The band of the antisymmetric Zr-Cl stretch of Cl bonded to Zr (one mode per cell) at the reacting site after the step Hf-O-H* + ZrCl4 → Hf-O-ZrCl3* + HCl (earlier: HfCl4 binds at O-H and loses Cl as HCl, then H2O replaces the grafted group's Cl with OH, releasing HCl (three times)) on (101) surface of α-cristobalite SiO$_{2}$ with 4.9 Q³ silanols/nm² (cell covering 1.6 square nanometres) was studied in rev-vdW-DF2 (remark: not checked against measurements; the product may have lower forms), where its infrared intensity per cell for polarization perpendicular to the surface equals 43 km/mol.
Within r²SCAN+rVV10, the band of the symmetric N-C stretch of CH3 bonded to N (mixed with the rock of CH3 bonded to N; Si-N stretch of N bonded to two C and Si; one mode per cell) at the reacting site after the step SiMe3(NMe2) → SiMe3* + NMe2* on clean Si(100)-p(2×2) with buckled dimers (cell covering 1.2 square nanometres) (remark: not checked against measurements; this method's intensities are noisy on Si and Ge, and weak ones by twofold or more; the product may have lower forms) is found to have an infrared intensity per cell for polarization perpendicular to the surface of 22 km/mol.
The band of the antisymmetric N-C stretch of CH3 bonded to N (mixed with the rock of CH3 bonded to N; one mode per cell) at the reacting site after the step N-H* + HfCp(NMe2)3 → N-Hf(C5H5)(NMe2)2* + HNMe2 on (0001) face of beta-Si$_{3}$N$_{4}$ carrying 6.0 NH$_{2}$ sites and 6.0 NH sites per nm² (cell covering 1.5 square nanometres) was studied in DFT (PBEsol) (remark: not checked against measurements; the product may have lower forms; rough, from few k-points), where its integrated IR absorption intensity per cell, summed over both in-plane polarisations equals 21 km/mol.
The band of the O-H stretch of OH bonded to Hf (one mode per cell) at the reacting site before the step OH* + EtSH → SEt* + H2O on hydroxylated m-HfO$_{2}$(-111) (2.3 terminal OH and 2.3 μ-OH per nm²) (cell covering 1.3 square nanometres) was studied in DFT (PBEsol) (remark: not checked against measurements), where its infrared intensity per cell for polarization perpendicular to the surface equals 11 km/mol.
Within rev-vdW-DF2, the band of the Al-O stretch of OH bonded to two Al (mixed with the motion of the slab's own bonds; one mode per cell) at the reacting site after the step O-H* + SiCl4 → O-SiCl3* + HCl on hydroxylated α-Al$_{2}$O$_{3}$(0001) slab bearing 15.3 bridging OH per square nanometer of surface (cell covering 1.4 square nanometres) (remark: not checked against measurements; the product may have lower forms; less sure, as it couples to atoms that were held) is found to have an infrared intensity per cell for polarization perpendicular to the surface of 24 km/mol.